Computed values

Within r2SCAN+rVV10 with HSE06 band edges, Sn on S's site in 2H-SnS2 in P-3m1 (in the growth that favours it most) (remark: further charges may be stable) is found to have a formation energy (charge +4, Fermi level at VBM) of -3.22 eV, a formation energy (charge +3, Fermi level at VBM) of -1.90 eV, a formation energy (charge +2, Fermi level at VBM) of -0.71 eV, a formation energy (charge +1, Fermi level at VBM) of 0.96 eV, a formation energy (charge 0, Fermi level at VBM) of 2.54 eV and a formation energy (charge -1, Fermi level at VBM) of 4.56 eV. Se on Si's site in SiSe2 in P21/c (site 4e at 0.34 0.15 0.72) was studied in r2SCAN+rVV10 with HSE06 band edges, where its E_ZPL (hole capture, initial charge -1) equals 1.99 eV, its relaxation energy for hole capture in charge state -1 equals 0.70 eV, its average vibrational quantum for hole capture by a center of charge -1 equals 19 meV, its lower limit of the Huang-Rhys parameter for hole capture at q = -1 equals 36.3, its classical nonradiative hole-trapping barrier (defect charge -1 before capture) equals 0.60 eV and its PL band maximum ħω_max for radiative capture of a VBM hole in charge state -1 equals 1.29 eV.